Computed values

Nb3Mo2CrC2N4 (space group Cm) by DFT-PBEsol (remark: doubtful) -> energy of mixing from Nb3Mo2CrN6 and Nb3Mo2CrC6 in the C2/m structure -29.37 meV/atom